When Fe₂Au₆Ag (C2/m, #12) is calculated with WC, the magnetic moment is 0.72 μB/atom.